La3In2Si [P-3m1]; optB88-vdW (remark: doubtful: it includes the strain energy of another functional's geometry); heat of formation: -0.53 eV atom⁻¹
InAl5P6 [R3]; LDA; heat of formation: -0.56 eV atom⁻¹
Ta3NbV6Al2 [R3m]; BEEF-vdW; heat of formation: -0.15 eV atom⁻¹
Ag2Ca2SeTeF2 [P4mm, No. 99]; LDA; heat of formation: -2.03 eV atom⁻¹